Simulation summary

With ωB97M-V/SMD//B3LYP-D4 with no outer waters and a literature proton hydration energy, we obtain for the aqueous equilibrium [Sn(C6H5O7)(H2O)]⁻ ⇌ [Sn(C6H4O7)(H2O)]²⁻ + H⁺ (ligand, in any protonation state: citrate) (remark: this method missed its lab check; the method's mean absolute error on like measurements is 4.1 log units) an acidity constant pK_a at 25 °C of 6.3 and a ΔG°_rxn(25 °C) of 35.7 kJ/mol.